- P3Cl14Br in I4/m, uniaxial ε_[110] = -3%, ε⊥ = 0: PET-OMAD-S+D3(BJ) (machine-learned potential) strain energy per atom 1.362 meV per atom, longitudinal stress in uniaxial tension (+) or compression (−) -0.635 GPa